DFT results

[PET-MAD-S 1.6 (machine-learned potential)] Si3Ge2C3 [Cmm2]: mean atomic volume = 13.3 Å^3/atom
[PBEsol] CaCl2-type CaBr2 [Pnnm], -0.5% uniaxial deformation along [010]: theoretical smallest valence-to-conduction band gap at the same k-point = 4.512 eV